Computed values

At the r²SCAN+rVV10 level, the etch step *Ga + *NH + HCl(g) + H2O(g) → *Ga-Cl + *NH-H + H2O(g) (HCl splitting its H-Cl bond over Ga and NH, with H2O as the proton's relay) on GaN(10-10) surface with one NH2 on every surface Ga atom and one H on every surface N atom (0.99 nm² cell) (remark: not checked against measurements) shows a ΔE (separated reactants → separated products) of 0.87 eV.

According to rev-vdW-DF2, the reaction CH2* → CH* + H* on Co/Si-terminated CoSi2(110) (remark: not checked against measurements) has a ΔE_rxn (species adsorbed separately) of 0.41 eV.

At the rev-vdW-DF2 level, H elimination from adsorbed cyclo[CH2CH2CH2CHCH] to cyclo[CH2CH2CHCHCH]* and H* on the C54-TiSi2(131) surface terminated by both Si and Ti (axes a < b < c) (remark: not checked against measurements) shows a ΔE_rxn (species adsorbed separately) of 0.27 eV.

At the HSE06-D3(BJ)//r²SCAN+rVV10 level, the reaction O-H* + O-VO(OiPr)2* → (O)2VO(OiPr)* + iPrOH (later ligand exchange; following O-H* + VO(OiPr)3 → O-VO(OiPr)2* + iPrOH; the grafted V is bonded to one O of the surface) on OH-terminated amorphous SiO2 (4.1 OH/nm²) (1.45 nm² cell) (remark: not checked against measurements; one patch of a glass that a learned potential made) shows a net reaction energy to the desorbed, separated products of 1.23 eV, an energy of reaction to the adsorbed products (desorption not included) of 0.62 eV and a desorption energy of the gaseous product of 0.61 eV.

According to rev-vdW-DF2, the reaction H2* + Br* → HBr* + H* on Sc/Si-terminated ScSi(010) (axes c < a < b) (remark: not checked against measurements) has a ΔE_rxn (species adsorbed separately) of 2.04 eV.

According to RPBE//r²SCAN+rVV10, the reaction H2O(g) + C2H5* → OH* + C2H6(g) (exchange with a surface group; the molecule's H atom bonds to the surface group's C atom, and the rest of the molecule stays on the surface) at a surface Al atom on otherwise clean (10-10)-oriented AlN surface (a neighbouring N bears H, 1.23 nm² cell) (remark: not checked against measurements) has a ΔE_rxn from the separated reactants to the separated products of -1.51 eV.

According to r²SCAN+rVV10, the reaction W-O + H2S → W-SH + H-O of one molecule with one W-O bond in amorphous WO3 (at one 1.93 Å bond picked as typical, with the attacked W bonded to 6 O, and the leaving O to 2 W at an angle of 109° to the bond) (remark: this method missed its lab check on reaction energies; a learned potential made the glass; its cells are open ones, with large voids; the search is unsure in glasses with a metal; the attacked bond doesn't fully break) has a ΔE_rxn (vs. free molecule + empty glass, negative = favourable) of 0.05 eV.

According to RPBE//rev-vdW-DF2, the reaction Ta(NH2)Cp(CO)3* → Ta(NH2)Cp(CO)2* + CO* on N-terminated ε-TaN(10-11) (remark: this method puts whole depositions too far uphill) has a ΔE_rxn (species adsorbed separately) of -1.45 eV.

According to HSE06-D3(BJ)//r²SCAN+rVV10, the reaction SiH(NMe2)3 → SiH(NMe2)2* + NMe2* (dissociative adsorption) on InGaZnO4 (amorphous, bare surface) (1.16 nm² cell) (remark: not checked against measurements; one patch of a glass that a learned potential made) has a ΔE from reactants at infinite separation to product of -1.68 eV and a reaction energy from separated reactants to product at the most stable site found of -3.58 eV.

At the r²SCAN+rVV10//rev-vdW-DF2 level, SiH3CH3* dissociating to SiH2CH3* + H* on Ni/Si-terminated NiSi(111) at 0.6 iPr-dad/nm² (1.54 nm² cell, iPr-dad: 1,4-diisopropyl-1,4-diazabutadiene) (remark: not checked against measurements; an adsorbed state may be short-lived) shows a ΔE_rxn (species adsorbed separately) of -1.45 eV.

At the r²SCAN+rVV10//rev-vdW-DF2 level, the elementary step SiClCH3* → CH3* + SiCl* over Mo/Si-terminated MoSi2(110) (tetragonal phase) (remark: not checked against measurements) shows a ΔE_rxn (species adsorbed separately) of 0.58 eV.

According to rev-vdW-DF2, the elementary step MoOCl4* → MoCl4* + O* on CO-covered Mo(110) with 10.7 preadsorbed CO per nm² (1.12 nm² cell) (remark: this method puts whole depositions too far uphill; a pose with a barely broken bond is lower; an adsorbed state may be short-lived; it may split as it lands; a ligand has nearly left the adsorbed molecule) has a ΔE_rxn (species adsorbed separately) of -1.61 eV.